DFT results

Pt2NCl (P-4m2), +0.8% biaxial strain in the (001) plane | PET-OMat-S (machine-learned potential) | lowest q = 0 optical phonon frequency ν_opt (minus sign if imaginary): 100.3 1/cm
CdZn3SSe3 (R3m) | GLLB-SC | calculated band gap Eg: 2.4 eV
WC-type TaN, P = 12 GPa | r2SCAN | electronic density of states near the Fermi level (within about 0.2 eV): 0.028 states/eV per atom
VNi4ZnO8 (F-43m) | PBE+U | magnetization M: 0.5 Bohr magnetons per atom
orthorhombic KLaTi2O6 (Amm2) | revPBE | volume per atom: 13 A^3/atom
monoclinic HfWMo2N4 (C2/m) | SevenNet-l3i5 (machine-learned potential) (remark: without LO-TO splitting) | highest Γ-point phonon frequency: 534 1/cm
cubic NiAl2O4 (Fd-3m), uniaxial [110] strain of +0.75% | PBEsol | magnetization M: 0.3 Bohr magnetons per atom
Ge4SSe2Te (Cm) | PBE | volume per atom: 25 A^3/atom
trigonal Ta3Mo3C4 (P3m1) | PBEsol (remark: doubtful: it includes the strain energy of another functional's geometry) | heat of formation: -0.3 eV/atom
rhombohedral GeBiSbTe4 (R3m), uniaxial [1-100] strain of -0.8% | LDA (remark: doubtful) | electronic density of states near the Fermi level (within about 0.2 eV): 0.234 states/eV per atom
orthorhombic CoAuC2 (Amm2) | PBE | volume per atom: 14 A^3/atom
tetragonal Sr2BiNbO6 (I4/m) | PBE | hole effective mass (harmonic mean over directions): 0.411 m_e